First-principles data

Q: What does HSE06 ΔSCF on r2SCAN geometries give for a Hf-on-Al substitution adjacent to a Mg-on-Al substitution in rhombohedral perovskite LaAlO3 (charge 0, atom: Mg with 6 O at 1.95 to 2.01 Å, part of the defect) (remark: such values missed their lab check, which had only other elements; the frozen core may make Mg's shifts 10 to 20% too large)?
A: The Mg 2p core-level binding energy shift relative to substitutional Mg on the Al site in charge state -1 is 0.03 eV.

Q: What does HSE give for a C-on-Si substitution adjacent to a N-on-O substitution in α-quartz SiO2 (P3_221, no. 154) (most stable geometry for each charge state) (remark: not checked against measurements)?
A: The shift of the defect formation energy on -1.5% hydrostatic volume change, q = -1, Fermi level pinned at the valence band maximum is -80 meV, the shift of the defect formation energy on +1.5% hydrostatic volume change, q = -1, Fermi level pinned at the valence band maximum is 77 meV, the formation enthalpy change of the defect in charge state -1 with -2% equibiaxial strain in the (001) plane, Fermi energy at the valence-band edge is -175 meV, the formation enthalpy change of the defect in charge state -1 with +2% equibiaxial strain in the (001) plane, Fermi energy at the valence-band edge is 158 meV, the ΔE_form (-1% strain, uniaxial stress ∥ [100], q = -1, E_F at VBM, most stable orientation) is -53 meV and the ΔE_form (+1% strain, uniaxial stress ∥ [100], q = -1, E_F at VBM, most stable orientation) is 7 meV.

Task: estimate the r2SCAN+rVV10//rev-vdW-DF2 result for the surface step Al(C2H5)I* → AlI* + C2H5* on Al-terminated ZrAl3(110) with the D0₂₃ structure (remark: this method puts whole depositions too far uphill).
Answer: reaction energy with each species adsorbed separately 0.40 eV

Task: estimate the r²SCAN result for an O atom (bonded to 2 In, 1 Ga and 1 Zn; to 3 In without the defect; 2.45 Å from the defect) at interstitial H (charge -1; as H on metal; nearest metals In at 1.8 Å, In at 1.9 Å, Zn at 2.7 Å, Zn at 3.0 Å and In at 3.2 Å) in amorphous 2:1:1 indium-gallium-zinc oxide (remark: such values missed their lab check; a learned potential made the glass; usually not the lowest form at this charge).
Answer: ¹⁷O quadrupolar coupling constant C_Q 3.28 MHz and asymmetry η_Q of the quadrupole coupling tensor 0.63

Q: What does r2SCAN+rVV10 give for Pbca Hf0.5Zr0.5O2 doped with 3.12% Si on the cation sublattice plus 3.12% uncompensated vacancies on the O sublattice (fully relaxed, single Zr16Hf15SiO62 SQS) (remark: an electronic state is unsure)?
A: The unit-cell volume per cation site is 33.07 Å^3.

Task: estimate the HSE result for N on O's site next to N on O's site in hexagonal La2O3 (P-3m1) (charge +3, spin 1/2, on the O site with 4 La at a mean 2.39 Å and the O site with 4 La at a mean 2.39 Å, about Ci symmetry, nucleus: La with 6 O at 2.34 to 2.71 Å and 1 N at 2.98 Å, 2.98 Å from the atom with the most spin, mean of 2 alike) (remark: the isotropic part lacks core polarization).
Answer: ¹³⁹La isotropic hyperfine coupling constant -3.69 MHz and ¹³⁹La dipolar hyperfine term A_dip (A∥ = A_iso + 2A_dip) 0.24 MHz

Task: estimate the PBEsol on HSE06 geometries result for a Cr-on-Si substitution in Si2N2O (Cmc2_1, no. 36) (charge -1, spin 3/2, about C1 symmetry, nucleus: Si with 1 O at 1.63 Å and 3 N at 1.68 to 1.74 Å, 3.17 Å from the atom with the most spin).
Answer: net spin within the atom's Voronoi cell 0.013 electrons

Q: What does r2SCAN+rVV10 give for a cluster of 6 Mn atoms on the bare InP(110) surface (best structure from the search, no reaction with the substrate) (remark: this method missed its lab check; the intact adatom is only metastable; a larger cell may hold a lower, longer shape; rests on an intact structure that is metastable against reacting with the surface; the flat form isn't level)?
A: The energy per atom to break the cluster up completely into isolated adatoms on the surface is 0.22 eV.

Task: estimate the ωB97M-V/SMD//B3LYP-D4 with no outer waters result for the substitution step from [Ge(OH)4] + C9H7NO to [Ge(C9H6NO)(OH)3] + H2O in water (ligand, in any protonation state: 8-hydroxyquinolinate) (remark: not checked against measurements, and ωB97M-V/SMD's mean absolute error on binding constants is 9.3 log units).
Answer: log_10 K (25 °C) 1.4 and standard Gibbs free energy of reaction at 25 °C -8.1 kJ/mol

Task: estimate the r2SCAN on r2SCAN+rVV10 geometries result for the adsorbed product of the step O-H* + Hf(NMe2)4 → O-Hf(NMe2)3* + HNMe2 on hydroxylated wurtzite ZnO(10-10), with 3.0 terminal OH, 3.0 bridging OH and 3.0 H2O per nm² (coverage 0.75 per nm²) (remark: the product may have lower forms).
Answer: adsorbate-induced VL shift vs. the surface before adsorption 0.10 eV

Task: estimate the r²SCAN result for V_O + F near the interface of a-Al2O3 on a-SiO2 (a-SiO2 side of interface 1, d = 0.5 Å) (remark: one site in one model; includes a wider rearrangement of the stack; not checked against measurements).
Answer: reaction energy of passivation with F2 as the atomic reservoir, E_F at midgap of amorphous Al2O3 (negative if exothermic) -5.00 eV and reaction energy of passivation by HF with release of 1/2 H2, Fermi level at midgap of amorphous Al2O3 (negative = exothermic) -2.18 eV

Q: What does DFT-LDA give for a rutile TiO2 supercell (16 formula units) containing 1 interstitial H plus 1 In substituting for Ti (lowest-energy configuration in the search, zero-stress geometry, symmetry P1, a ≤ b along the parent rutile axes) (remark: not checked against measurements; the rutile cell can't hold a distortion that may lower it; undoped rutile TiO2 comes out much too soft; includes local shifts around the defects)?
A: The average polar shift of Ti in the a direction is 0.016 angstrom, the polar displacement parallel to b averaged over titanium sites is 0.009 angstrom and the average c-axis polar displacement of titanium atoms is 0.012 angstrom.

Task: estimate the HISS result for a substitutional fluorine impurity (F_O) in amorphous In-Ga-Zn-O of composition In:Ga:Zn = 3:1:2 (O site, d(O–Zn) = 1.96, 2.05 Å and d(O–In) = 2.11, 2.31 Å in the pristine structure) (remark: a learned potential made the glass; not checked against measurements; one site in one model).
Answer: Fermi level, counted upwards from the conduction band minimum, at which the ion takes two electrons and parts into a neutral O vacancy and a distant ion (charge +1) 0.67 eV

Q: What does PBEsol on r2SCAN geometries give for an added Au atom in a-Ru72B28 (relaxed from the largest voids, site-averaged) (remark: the same calculation in r2SCAN missed its lab check; a learned potential made the glass; some hops end in hardly any well; single hops understate the barrier to diffusion)?
A: The minimum single-hop barrier is 2.47 eV.

Task: estimate the r2SCAN-D4//ωB97X-D3(BJ) result for the gas-phase protolysis Pt(CH3)3Cp + CH3C(O)OH → Pt(CH3C(O)O)(CH3)2Cp + CH4 (remark: the same calculation in ωB97M-V missed its lab check on transition metals' reaction enthalpies).
Answer: enthalpy change of the reaction at 298 K -27.8 kJ/mol

Task: estimate the LAK on r2SCAN geometries result for a Zn atom (neighbours O at 1.87, 1.93 and 1.95 Å; nearest metal Zn at 2.69 Å; 4.74 Å from the defect) at an O vacancy holding one H (charge 0; as H on metal; the missing O was bonded to 1 In and 2 Zn; nearest metals Zn at 1.8 Å, Zn at 1.9 Å, In at 2.7 Å, Zn at 3.2 Å and Zn at 3.7 Å) in amorphous In-Zn oxide (In:Zn = 1:1) (remark: a learned potential made the glass; this form is never the stable one in HSE06).
Answer: site-projected s spin magnetisation (PAW sphere) -0.001 electrons, atomic p spin population (PAW sphere) 0.014 electrons and spin-up minus spin-down d occupation in the atom's PAW sphere 0.021 electrons

Task: estimate the ωB97M-V//r2SCAN+rVV10 result for the reaction Ge-H* + Ta(NMe2)5 → Ge-NMe2* + TaH(NMe2)4 (ligand's swap with surface hydrogen) on dimerized Ge(100)-(2×1), θ(H) = 1 ML, one H on every dimer atom (cell cross-section 1.28 nm² parallel to the surface) (remark: not checked against measurements).
Answer: adsorption energy of the reactant before it reacts (negative values mean binding) -1.00 eV, energy of the separated products relative to the separated reactants 0.43 eV, reaction energy excluding product desorption (separated reactants to adsorbed products) -0.40 eV and energy of desorption of the gaseous product 0.83 eV

Task: estimate the r²SCAN result for an excess nitrogen atom in a-W4N (in one cell, at the highest saddle of the easiest endless path, with nearby atoms W 1.91, W 1.96, W 2.03, W 2.17 Å away) (remark: a learned potential made the glass; no mode is imaginary here, as the unstable one also moves the host).
Answer: vibrational frequency ν_min of N (lowest of 3 modes, fixed host) 483 cm⁻¹, N local vibrational mode (LVM) frequency (middle of three, fixed host) 670 cm⁻¹ and highest of the three local vibrational mode (LVM) frequencies of N in the frozen host 779 cm⁻¹

Task: estimate the r2SCAN-D4//ωB97X-D3(BJ) result for the protonolysis reaction Ta(CH3)3(OH)Cl(g) + H2O(g) → Ta(CH3)3(OH)2(g) + HCl(g) (remark: the same calculation in ωB97M-V missed its lab check on transition metals' reaction enthalpies).
Answer: enthalpy change of the reaction at 298 K 17.0 kJ/mol

Q: What does r2SCAN with half a core hole give for an O atom (neighbours Ga at 1.84 Å (which has 5 O), In at 2.03 Å (5 O), In at 2.15 Å (6 O)) in amorphous In-Ga-Zn oxide (In:Ga:Zn = 3:2:1) (defect-free, quenched sample 4, 1 eV broadening, energy scale calibrated to ZnO's measured peak) (remark: such values missed their lab check; a learned potential made the glass)?
A: The rising-edge energy at 0.25 Mb in the O K-edge absorption spectrum is 532.10 eV, the intensity-weighted mean energy of the O K-edge absorption (528–548 eV) is 538.73 eV and the energy of the sole O K-edge XANES peak is 536.8 eV.

Task: estimate the r²SCAN result for an O atom (neighbours Ga at 1.84 Å (which has 4 O), In at 2.11 Å (5 O), In at 2.17 Å (5 O); 2.37 Å from the defect) at an O vacancy holding one H (charge +1; as H on metal; the missing O was bonded to 1 In, 1 Ga and 2 Zn; nearest metals Zn at 1.8 Å, Zn at 1.9 Å, In at 2.2 Å, Ga at 2.3 Å and Zn at 3.4 Å) in amorphous 2:1:3 indium-gallium-zinc oxide (remark: not checked against measurements; a learned potential made the glass; without the cell's charged background, about 0.2 eV higher per unit of positive charge; with the core hole its sign may differ).
Answer: initial-state O 1s binding energy relative to the average for oxygen in the defect-free film 0.23 eV and initial-state contribution to the O 1s binding energy shift, referenced to the same atom with no defect present 0.77 eV

Q: What does HSE06 on r2SCAN+rVV10 geometries give for rutile TiO2 with 1 B for Ti and 1 F for O in 16 formula units (lowest arrangement found, stress-free, space group P1) (remark: not checked against measurements; the rutile cell can't hold a distortion that may lower it)?
A: The calculated E_gap is 3.5 eV.

Q: What does GGA-PBEsol give for the 8-formula-unit BaTiO3 perovskite supercell with 1 Na substituted for Ba and 1 Ta for Ti (one quasi-random realization, no residual stress) (remark: not checked against measurements)?
A: The formation energy relative to 0.875 perovskite BaTiO3 + 0.125 perovskite NaTaO3 is 37.6 meV per formula unit.

Task: estimate the r²SCAN result for a Zn atom (bonded to 4 O; 3.97 Å from the defect) at an O vacancy holding one H (charge -1; as H on metal; the missing O was bonded to 1 In, 2 Ga and 1 Zn; nearest metals Zn at 1.6 Å, Ga at 2.0 Å, Ga at 2.1 Å, In at 2.5 Å and Ga at 2.9 Å) in amorphous 2:3:1 indium-gallium-zinc oxide (remark: not checked against measurements; a learned potential made the glass; it may ionize in a larger cell; metals trap two of the electrons, and in HSE06 such forms are almost never as stable as charge +1; without the cell's charged background, about 0.2 eV higher per unit of positive charge; with the core hole its sign may differ).
Answer: initial-state Zn 1s binding energy relative to the average for zinc in the defect-free film 0.17 eV and initial-state contribution to the Zn 1s binding energy shift, referenced to the same atom with no defect present -0.01 eV

Q: What does ωB97M-V//ωB97X-D3(BJ) give for gaseous Ni(CO)2(NCMe) (name: (acetonitrile)dicarbonylnickel) (remark: not checked against measurements; unsure, as CCSD(T) disagrees; the double hybrid and the other functionals disagree)?
A: The ionisation energy (vertical) is 7.92 eV and the adiabatic IP (cation undergoes rearrangement) is 6.23 eV.

Task: estimate the HSE result for a Ga-on-As antisite adjacent to a Zn-on-Ga substitution in GaAs (most stable geometry for each charge state).
Answer: Fermi level above E_V at which the stable charge state changes between 0 and -1, for a hydrostatic volume change of -1.5% 0.333 eV, Fermi level above E_V at which the stable charge state changes between 0 and -1, for a hydrostatic volume change of +1.5% 0.341 eV, defect level (0/-1) above E_v with -2% biaxial strain in the (001) plane, in the energetically preferred orientation 0.311 eV, defect level (0/-1) above E_v with +2% biaxial strain in the (001) plane, in the energetically preferred orientation 0.240 eV, thermodynamic transition level (0/-1) relative to the valence band maximum, uniaxial stress along [110] giving -1% strain, energetically preferred orientation 0.276 eV and thermodynamic transition level (0/-1) relative to the valence band maximum, uniaxial stress along [110] giving +1% strain, energetically preferred orientation 0.327 eV

Task: estimate the optB88-vdW//rev-vdW-DF2 result for Si3H8(ad) → SiH3SiH2SiH2(ad) + H(ad) on Co/Si-terminated CoSi(100) precovered with CO at 3.4 × 10¹⁴ cm⁻² (1.17 nm² of surface per periodic cell) (remark: the same calculation in rev-vdW-DF2 missed its lab check on clean surfaces' barriers; it may split as it lands).
Answer: activation barrier relative to the adsorbed reactant 0.19 eV

Task: estimate the TASK on r2SCAN geometries result for monoclinic β-Ga2O3 (C2/m) with 1.67% of the Ga atoms replaced by La (6.3×10²⁰ cm⁻³) (ordered array of neutral impurities, 6 nearest-neighbor O, pure host's r2SCAN lattice, spin-orbit coupling neglected) (remark: not checked against measurements).
Answer: doping-induced shift of the lowest sublevel of the split valence band edge -0.135 eV, spectral weight in the lowest-energy level arising from valence band edge splitting 9 %, dopant-induced energy shift of the second-lowest-lying state split from the valence-band edge 0.013 eV and spectral weight of the second-lowest sublevel of the split valence band edge 86 %

Task: estimate the HSE result for an Ir interstitial in 4H-SiC (4H polytype, charge +2, spin 1/2, about Cs symmetry, nucleus: Ir with 6 C at 2.17 to 2.36 Å and 5 Si at 2.18 to 2.63 Å, part of the defect and with the most spin) (remark: this charge is never the stable one; sensitive to the k-mesh).
Answer: net spin within the atom's Voronoi cell 0.467 electrons, l = 0 projected spin population in the atom's PAW sphere 0.036 electrons, PAW-sphere p spin population of the atom 0.002 electrons and atomic d spin population ρ_d (PAW sphere) 0.470 electrons

Q: What does HSE give for Ti_Hf in the TiN(001)–m-HfO2(010)–TiN(001) capacitor stack with 7.5 surplus O per nm² (site in the monoclinic-phase HfO2 film with 7 O bonds, 10.7 Å from the electrode's outermost plane at interface 2, 9.4×10¹³ cm⁻²) (remark: one site in one model)?
A: The charge state q(E_F = E_F,electrode) is 0.00 e, the Bader electrons gained by the electrode from the defect is -0.01, the nearest-neighbour distance of the Ti atom (Ti–O) is 1.840 angstrom and the Bader charge on Ti is 2.43 e.

Q: What does DD-PBE0 on HSE06 geometries give for a Si-on-Hf substitution adjacent to a Zr-on-Hf substitution in monoclinic HfO2 (P2_1/c, no. 14) (charge -1, spin 1/2, about C1 symmetry, nucleus: Zr with 7 O at 2.09 to 2.22 Å, part of the defect, 3.33 Å from the atom with the most spin)?
A: The quadrupolar coupling constant of ⁹¹Zr is 34.1 MHz and the net spin within the atom's Voronoi cell is 0.008 electrons.

Task: estimate the r2SCAN with HSE06 band edges result for a C-on-In substitution in ordered In0.25Al0.75As (P-43m, no. 215) (ordered phase of the alloy) (remark: such peaks were too low in GaN; this method missed its lab check on levels).
Answer: free-to-bound emission peak (radiative hole capture, initial q = 0) 1.14 eV